r²SCAN+rVV10 on rescaled rev-vdW-DF2 geometries gives Ge in place of one Si atom 3.1 Å below the Ni-terminated δ-Ni2Si(100) surface (axes b < a < c) (remark: the same calculation in rev-vdW-DF2 missed its lab check on pure metals) a solute segregation energy (zero at the corresponding site 3.5 Å deep, negative where this site is more stable) of 0.00 eV.